formula; symmetry; case; functional; result
L10 CuNi; -; +3% axial strain along [100] at fixed cross-section; PET-MAD-S 1.6 (machine-learned potential); "energy relative to the unstrained cell 8.517 meV/atom; uniaxial stress, positive in tension 8.010 GPa"
In₃GaPSb₂As; Pmm2; uniaxial strain ε = -1% along [001]; DFT-PBEsol; "energy relative to the unstrained cell 0.456 meV/atom; uniaxial stress, positive in tension -0.482 GPa"
rhombohedral BaTiO₃; -; uniaxial strain ε = -1.2% along [11̄00]; DFT-PBE; "energy relative to the unstrained cell 0.612 meV/atom; uniaxial stress, positive in tension -1.327 GPa"
Sr₂TiSnO₆; Fm3̄m; biaxial ε∥ = +2%, (001) plane; rigid-ion Morse (force field); "energy relative to the unstrained cell 8.411 meV/atom; mean in-plane stress, positive in tension 5.097 GPa"
YScN₂; P4/mmm; uniaxial strain ε = +1% along [110]; DFT-PBEsol; "energy relative to the unstrained cell 1.264 meV/atom; uniaxial stress, positive in tension 3.123 GPa"
In2GaAs3; I-4m2; +1.2% biaxial strain in the (001) plane; PET-OMat-S (machine-learned potential); "energy relative to the unstrained cell 1.849 meV/atom; mean in-plane stress, positive in tension 0.877 GPa"
ordered Cd₀.₅Hg₀.₅S; P3m1; uniaxial strain ε = -2% along [112̄0]; DFT-PBEsol; "energy relative to the unstrained cell 1.600 meV/atom; uniaxial stress, positive in tension -0.944 GPa"
Al₃NPAs; P3m1; uniaxial strain ε = +0.75% along [0001]; vdW-DF-cx; "energy relative to the unstrained cell 0.455 meV/atom; uniaxial stress, positive in tension 1.145 GPa"
tausonite (SrTiO₃); -; +2% axial strain along [001] at fixed cross-section; PET-OMAD-S (machine-learned potential); "energy relative to the unstrained cell 4.480 meV/atom; uniaxial stress, positive in tension 5.928 GPa"
monoclinic ZnWO₄; -; biaxial ε∥ = +0.5%, (001) plane; DFT-PBE; "energy relative to the unstrained cell 0.256 meV/atom; mean in-plane stress, positive in tension 0.873 GPa"
Ta3Nb3C2N4; Pm; -1.5% biaxial strain in the (010) plane, other dimensions held; PET-OMat-S (machine-learned potential); "energy relative to the unstrained cell 11.79 meV/atom; mean in-plane stress, positive in tension -10.84 GPa"
β-Sn₃N₄; P6₃/m; biaxial ε∥ = -3%, (0001) plane; PET-OMAD-S+D3(BJ) (machine-learned potential); "energy relative to the unstrained cell 18.34 meV/atom; mean in-plane stress, positive in tension -5.996 GPa"